Calculated properties

Q: What does MACE-MPA-0 (machine-learned potential) give for ScMg3 in Imm2?
A: The mixing energy relative to Sc and Mg in the P63/mmc structure is 11.39 meV/atom.